orthorhombic K2SbF5 (Cmcm, orthorhombic) was studied in r2SCAN+rVV10, where its magnetic moment equals 0.00 μB/atom.
Within r2SCAN meta-GGA, rhombohedral LaCoGe2 (R-3m, rhombohedral) (element: Co) is found to have a mean screening shift of the Co 2p3/2 core level of -0.29 eV.